Formula; Case; Method; Remark; Result
Co2AsTe2; sheet, two layers, parallel, Te over Te; r2SCAN+D3(BJ); -; "density of states within about 0.2 eV of the Fermi level 0.442 states/eV per atom; binding energy of the two layers 0.310 J/m²"
Mn₂SSe₂; freestanding sheet, 2L, parallel orientation, Se eclipsing Se; HSE12s; -; "density of states within about 0.2 eV of the Fermi level 0.233 states/eV per atom; spin polarisation near the Fermi level 100 %; largest spin moment on one atom 4.354 μB"
InSb₂Se; freestanding sheet, 2L, parallel orientation, Sb eclipsing Sb; HSE03; -; density of states within about 0.2 eV of the Fermi level 0.340 states/eV per atom
MnSeTe; sheet, two layers, parallel, Se over Te; r2SCAN+rVV10; -; "density of states within about 0.2 eV of the Fermi level 0.382 states/eV per atom; spin polarisation near the Fermi level 77.78 %; largest spin moment on one atom 3.509 μB; binding energy of the two layers 0.229 J/m²"
PbZnSe₂; freestanding sheet, 2L, θ = 0°, Se-over-hollow registry; mBEEF; -; density of states within about 0.2 eV of the Fermi level 0.397 states/eV per atom
InSb2Te4; sheet, two layers, parallel, Te over Sb; optPBE-vdW; doubtful; density of states within about 0.2 eV of the Fermi level 0.538 states/eV per atom
Ni3GeTe2; sheet, two layers, parallel, Te over Te; DFT-LDA; -; "density of states within about 0.2 eV of the Fermi level 0.567 states/eV per atom; binding energy of the two layers 0.225 J/m²"
PbSnSe₂; freestanding sheet, bilayer, 180° twist, Pb on top of Sn; r2SCAN+rVV10; -; "density of states within about 0.2 eV of the Fermi level 0.287 states/eV per atom; binding energy of the two layers 0.538 J/m²"
Ni3GaTe2; sheet; r2SCAN+D3(BJ); -; density of states within about 0.2 eV of the Fermi level 0.571 states/eV per atom
SnZnS2; sheet, two layers, parallel, S over a hollow; rVV10; -; "density of states within about 0.2 eV of the Fermi level 0.343 states/eV per atom; binding energy of the two layers 0.437 J/m²"